intermetallic Mg2Pt4AlGa3 (Fmm2, No. 42)
functional: DFT (r2SCAN)
N(E) within ~0.4 eV of EF: 0.337 states/eV per atom
energy relative to the composition-weighted average of MgPt2Ga2 and MgPt2Al2 in their Pmmn forms: -0.013 meV per atom